Crystal; Space group; System; Theory; Remark; Calculated energy band gap [eV]; observed
NiCo4RhCu2; P4/mmm, no. 123; -; rVV10; -; 0.00; -
rhombohedral Lu6MoO12; R-3; -3% uniaxial strain along [0001], other dimensions held; r2SCAN meta-GGA; -; 2.09; -
titanium disulphide; R-3m, no. 166; at p = 3 GPa; HSE06+D3(BJ); doubtful; 0.44; TiS2 (CdI2 type, P-3m1) at ambient pressure: band gap 0.3 eV (single crystal)
Hg4MgSSe4; R3m, no. 160; -; mBEEF; -; 0.00; -